Computed values

reaction Ru(PhEt)(chd)* + O* → Ru(chd)* + cyclo[C(CH2CH3)CH(O)CHCHCHCH]* on Ru(10-11), PhEt: ethylbenzene, chd: 1,3-cyclohexadiene
functional: harmonic transition-state theory on optB88-vdW//rev-vdW-DF2
remark: the same calculation in rev-vdW-DF2 missed its lab check on barriers; an adsorbed state has a lower form, perhaps behind a barrier; a lower path, on which other bonds change too, may exist; only an estimate, as no saddle converged
log10 of the forward rate constant in s⁻¹ (200 °C, per site at unit coverages): -1.3
log10 of the forward rate constant in s⁻¹ (300 °C, per site at unit coverages): 1.3
log10 of the forward rate constant in s⁻¹ (400 °C, per site at unit coverages): 3.2

isomerization of the cyclic adsorbate cyclo[CCCH₂CHCCCHCH]* to ring-opened CCH₂CHCCCHCHC* on Ir(100)
functional: harmonic transition-state theory on r2SCAN+rVV10//rev-vdW-DF2
remark: the same calculation in rev-vdW-DF2 missed its lab check on barriers
log10 of the forward rate constant in s⁻¹ (200 °C): -0.1
log10 of the forward rate constant in s⁻¹ (300 °C): 2.3
log10 of the forward rate constant in s⁻¹ (400 °C): 4.0
log10 of the backward rate constant in s⁻¹ (300 °C): -6.4

reaction Mo((CH3)3CN)2(CH3NCH2)(N(CH3)2)* → Mo((CH3)3CN)2(N(CH3)2)* + CH3NCH2* on Si-terminated Mo5Si3(110)
functional: harmonic transition-state theory on RPBE//rev-vdW-DF2
remark: the barrier may be too low, as DFT didn't follow the whole path
log10 of the forward rate constant in s⁻¹ (200 °C): 11.2
log10 of the forward rate constant in s⁻¹ (300 °C): 11.4
log10 of the forward rate constant in s⁻¹ (400 °C): 11.6
log10 of the backward rate constant in s⁻¹ (300 °C, per site at unit coverages): -4.7

elementary step CH₃N(CH)CH₂* + * → CH₃NCH₂* + CH* on Al-terminated NiAl(100)
functional: harmonic transition-state theory on rev-vdW-DF2
remark: this method missed its lab check on barriers
log10 of the forward rate constant in s⁻¹ (200 °C): 2.6
log10 of the forward rate constant in s⁻¹ (300 °C): 4.7
log10 of the forward rate constant in s⁻¹ (400 °C): 6.1
log10 of the backward rate constant in s⁻¹ (300 °C, per site at unit coverages): -1.5

Rh(CH₂CHCH₂)(CO)₂* ⟶ Rh(CH₂CCH₂)(CO)₂* + H* on a 7.6 nm⁻² Cl-precovered, Si-terminated RhSi(011) surface (MnP type, b < a < c), surface cell area 1.58 nm²
functional: harmonic transition-state theory on rev-vdW-DF2
remark: this method missed its lab check on clean surfaces' barriers; the layer rearranges into a higher form than its reference, and a lower one may exist; the barrier may be too low, as DFT didn't follow the whole path; may be too fast, as any rise to the separated fragments isn't counted
log10 of the forward rate constant in s⁻¹ (200 °C): 4.5
log10 of the forward rate constant in s⁻¹ (300 °C): 6.2
log10 of the forward rate constant in s⁻¹ (400 °C): 7.5
log10 of the reaction probability per collision from the gas (300 °C, if the layer doesn't block it): -4.4

reaction chd* → cyclo[CH2CHCHCHCHCH]* + H* on Mo(110) precovered with 2.3 acac per nm², 1.75 nm² cell, acac: acetylacetonate, chd: 1,3-cyclohexadiene
functional: harmonic transition-state theory on r2SCAN+rVV10//rev-vdW-DF2
remark: the same calculation in rev-vdW-DF2 missed its lab check on clean surfaces' barriers; the layer has a lower arrangement that the search missed; may be too fast, as any rise to the separated fragments isn't counted
log10 of the forward rate constant in s⁻¹ (200 °C): 10.6
log10 of the forward rate constant in s⁻¹ (300 °C): 11.0
log10 of the forward rate constant in s⁻¹ (400 °C): 11.3

reaction RhCp(CO)2* → Rh(cyclo[CCHCHCHCH])(CO)2* + H* on Rh(211) precovered with 7.9 O per nm², surface cell area 1.78 nm²
functional: harmonic transition-state theory on rev-vdW-DF2
remark: this method missed its lab check on clean surfaces' barriers; the layer rearranges into a higher form than its reference, and a lower one may exist; an adsorbate's ring lies on the surface, and has nearly left its metal; may be too fast, as any rise to the separated fragments isn't counted
log10 of the forward rate constant in s⁻¹ (200 °C): 5.4
log10 of the forward rate constant in s⁻¹ (300 °C): 6.8
log10 of the forward rate constant in s⁻¹ (400 °C): 7.8

reaction Ni(tmeda)Cl2* → Ni(tmeda)Cl* + Cl* on Ni/Si-terminated NiSi(111) precovered with 5.2 Cl per nm², 1.54 nm² cell, tmeda: tetramethylethylenediamine
functional: harmonic transition-state theory on optB88-vdW//rev-vdW-DF2
remark: the same calculation in rev-vdW-DF2 missed its lab check on clean surfaces' barriers; the layer rearranges into a higher form than its reference, and a lower one may exist; the search may have missed a lower arrangement of the layer; may be too fast, as any rise to the separated fragments isn't counted
log10 of the forward rate constant in s⁻¹ (200 °C): 12.2
log10 of the forward rate constant in s⁻¹ (300 °C): 12.3
log10 of the forward rate constant in s⁻¹ (400 °C): 12.4

elementary step Al(CH₃CH(CH₂)CH₃)2* + NiCl₂* → Al(CH₃CH(CH₂)CH₃)2Cl* + NiCl* over Ni₂Al₃(10-11) with Al termination
functional: harmonic transition-state theory on r2SCAN+rVV10//rev-vdW-DF2
remark: the same calculation in rev-vdW-DF2 missed its lab check on barriers; a lower path, on which other bonds change too, may exist
log10 of the forward rate constant in s⁻¹ (200 °C, per site at unit coverages): 0.7
log10 of the forward rate constant in s⁻¹ (300 °C, per site at unit coverages): 2.8
log10 of the forward rate constant in s⁻¹ (400 °C, per site at unit coverages): 4.3
log10 of the backward rate constant in s⁻¹ (300 °C, per site at unit coverages): 3.9

step from cyclo[C(O)CH₂CH₂CHCHCH₂CH₂CH]* and O* (initial state) to cyclo[C(O)CH₂CH₂CCHCH₂CH₂CH]* and OH* (final state) on the Pt(111) facet
functional: harmonic transition-state theory on rev-vdW-DF2
remark: this method missed its lab check on barriers
log10 of the forward rate constant in s⁻¹ (200 °C, per site at unit coverages): 3.2
log10 of the forward rate constant in s⁻¹ (300 °C, per site at unit coverages): 5.0
log10 of the forward rate constant in s⁻¹ (400 °C, per site at unit coverages): 6.2
log10 of the backward rate constant in s⁻¹ (300 °C, per site at unit coverages): 4.3

reaction Cu(acac)2* + H* → Cu(acac)* + Hacac* on Al-terminated θ-CuAl2(001), Hacac: acetylacetone (enol), acac: acetylacetonate
functional: harmonic transition-state theory on optB88-vdW//rev-vdW-DF2
remark: the same calculation in rev-vdW-DF2 missed its lab check on barriers; the surface itself rearranges
log10 of the forward rate constant in s⁻¹ (200 °C, per site at unit coverages): -12.0
log10 of the forward rate constant in s⁻¹ (300 °C, per site at unit coverages): -7.5
log10 of the forward rate constant in s⁻¹ (400 °C, per site at unit coverages): -4.3

Co(CH₂CHCH₂)(CO)₃* → Co(CH₂CHCH)(CO)₃* + H* on Co-precovered, Si-terminated CoSi₂(111) (6.1 Co/nm²), surface cell area 1.49 nm²
functional: harmonic transition-state theory on optB88-vdW//rev-vdW-DF2
remark: the same calculation in rev-vdW-DF2 missed its lab check on clean surfaces' barriers; a bond is so stretched that an adsorbate may be little more than its pieces; may be too fast, as any rise to the separated fragments isn't counted; further bonds break past the saddle
log10 of the forward rate constant in s⁻¹ (200 °C): 0.4
log10 of the forward rate constant in s⁻¹ (300 °C): 2.6
log10 of the forward rate constant in s⁻¹ (400 °C): 4.2

the reaction Sc(acac)3* → Sc(CH3C(O)CHC(CH2)O)(acac)2* + H* on Sc/Si-terminated ScSi(010) (axes c < a < b), acac: acetylacetonate
functional: harmonic transition-state theory on optB88-vdW//rev-vdW-DF2
remark: the same calculation in rev-vdW-DF2 missed its lab check on barriers
log10 of the forward rate constant in s⁻¹ (200 °C): 6.6
log10 of the forward rate constant in s⁻¹ (300 °C): 7.7
log10 of the forward rate constant in s⁻¹ (400 °C): 8.6
log10 of the backward rate constant in s⁻¹ (300 °C, per site at unit coverages): 2.9
log10 of the reaction probability per collision from the gas (300 °C): 0.0

the reaction HfCp2NCl* → HfCp2N* + Cl* on Hf/N-terminated HfN(100)
functional: harmonic transition-state theory on rev-vdW-DF2
remark: this method missed its lab check on barriers
log10 of the forward rate constant in s⁻¹ (200 °C): 3.1
log10 of the forward rate constant in s⁻¹ (300 °C): 4.7
log10 of the forward rate constant in s⁻¹ (400 °C): 5.9

elementary step Al(CH₃)₂* + RuCl₄* → Al(CH₃)₂Cl* + RuCl₃* on Al/Ru-terminated RuAl(110)
functional: harmonic transition-state theory on r2SCAN+rVV10//rev-vdW-DF2
remark: the same calculation in rev-vdW-DF2 missed its lab check on barriers; the slab's lower magnetic state isn't used
log10 of the forward rate constant in s⁻¹ (200 °C, per site at unit coverages): 6.9
log10 of the forward rate constant in s⁻¹ (300 °C, per site at unit coverages): 7.9
log10 of the forward rate constant in s⁻¹ (400 °C, per site at unit coverages): 8.6
log10 of the backward rate constant in s⁻¹ (300 °C, per site at unit coverages): 11.0

the reaction WH2Cp2* + H* → WHCp2* + H2* on W(110)
functional: harmonic transition-state theory on r2SCAN+rVV10//rev-vdW-DF2
remark: the same calculation in rev-vdW-DF2 missed its lab check on barriers; an adsorbate's ring lies on the surface, and has nearly left its metal; the barrier may be far too high, as the path may not begin at the reactant's lowest pose
log10 of the forward rate constant in s⁻¹ (200 °C, per site at unit coverages): -7.0
log10 of the forward rate constant in s⁻¹ (300 °C, per site at unit coverages): -3.3
log10 of the forward rate constant in s⁻¹ (400 °C, per site at unit coverages): -0.7
log10 of the backward rate constant in s⁻¹ (300 °C, per site at unit coverages): 3.4